crystal & space group & case & experiment & functional & remark & result \\
\hline
CaSb$_2$ (calcium antimonide) & Cmcm, no. 63 & (100) surface plane, 11.4 Å film & - & DFT-PBE & doubtful: it includes the strain energy of another functional's geometry & surface formation energy 0.64 J/m^2 \\
alpha-Al$_2$O$_3$ & - & (0001) surface plane, 4.3 Å film & bulk Al2O3 (hR10, R-3c): band gap 8.7 eV (ceramic, >99% purity) & DFT-PBEsol & - & theoretical E$_g$^dir 3.429 eV \\